Calculated properties

Q: What does r²SCAN give for Rh2 Si2 Sm1 (I4/mmm, no. 139) (remark: 4f levels left out)?
A: The theoretical band gap is 0.00 eV.

Task: estimate the HSE06 result for Cu1 Ga1 S3 Si3 Zn1 (C2/m, no. 12).
Answer: theoretical band gap 0.49 eV

Q: What does G0W0 with spin-orbit coupling give for Al4 Cd2 S7 (Cmm2, no. 35)?
A: The theoretical band gap is 3.22 eV.

Task: estimate the HSE06 result for Bi2 Ni1 O4 (P4/ncc, no. 130).
Answer: theoretical band gap 2.22 eV

Task: estimate the HSE06 result for B1 Ce1 N2 (R$\bar{3}$c, no. 167).
Answer: theoretical band gap 2.02 eV

Task: estimate the DD-r²SCANH result for 2H-SiC (P6$_{3}$mc, no. 186).
Answer: theoretical band gap 3.53 eV
As measured, it has a band gap of 3.2 eV (2H).

Task: estimate the HSE06 result for Al4B6O15 (R3).
Answer: theoretical band gap 7.83 eV

Q: What does r²SCAN give for B30 Cd3 Cs1 Hf11 Mg6 Zn1 (P31m, no. 157)?
A: The theoretical band gap is 0.00 eV.

Task: estimate the r²SCAN+rVV10 result for Sr24WSi7O8 (Pm).
Answer: theoretical band gap 0.48 eV

Q: What does GW (G0W0 from r²SCAN) give for Ba2 C3 (C2/m, no. 12) (start: r²SCAN)?
A: The theoretical band gap is 0.87 eV.

Q: What does HSE06 give for Al3 O7 P1 (R3m, no. 160)?
A: The theoretical band gap is 7.41 eV.

Task: estimate the HSE06 result for Hg3 Mg8 Re1 Te12 (P1, no. 1).
Answer: theoretical band gap 1.55 eV

Q: What does HSE06 give for Ag1 Cl1 S4 Zn4 (P2$_{1}$3, no. 198)?
A: The theoretical band gap is 2.61 eV.

Q: What does HSE06 give for Be1 I4 Pd1 (Ibam, no. 72)?
A: The theoretical band gap is 2.14 eV.

Q: What does r²SCAN+rVV10 give for Pb1 Sc2 Se4 (Pnma, no. 62)?
A: The theoretical band gap is 1.51 eV.

Task: estimate the r²SCAN result for B1 La1 Li1 Pd6 (P4$_{2}$/mmc, no. 131).
Answer: theoretical band gap 0.00 eV